{"compound": "clean InP(001)-2×4 with mixed dimers", "system": "neutral Bi atom on P's site, 2.77 nm² cell", "method": "rev-vdW-DF2//r2SCAN+rVV10", "remark": "r2SCAN+rVV10 missed its lab check", "segregation energy from the seventh atomic layer to the top atomic layer (negative if favourable) [eV]": -1.24, "segregation energy from the seventh atomic layer to the third atomic layer (negative if favourable) [eV]": -0.59, "segregation energy from the seventh atomic layer to the fifth atomic layer (negative if favourable) [eV]": -0.15}
{"compound": "clean mixed-dimer InP(001)-(2×4) surface", "system": "neutral As atom on P's site, 2.77 nm² cell", "method": "rev-vdW-DF2//r2SCAN+rVV10", "remark": "r2SCAN+rVV10 missed its lab check", "segregation energy from the seventh atomic layer to the top atomic layer (negative if favourable) [eV]": -0.28, "segregation energy from the seventh atomic layer to the third atomic layer (negative if favourable) [eV]": -0.11, "segregation energy from the seventh atomic layer to the fifth atomic layer (negative if favourable) [eV]": -0.03}